Q: What does r2SCAN+rVV10 give for the reaction B2H6(g) → BH3* + BH3(g) (dissociative adsorption) at two bonded surface atoms (bare Si and bare Si) on otherwise H-passivated Si(110) surface (surface supercell of 1.25 nm²)?
A: The d(B-Si) of the new bond, product is 2.26 angstrom.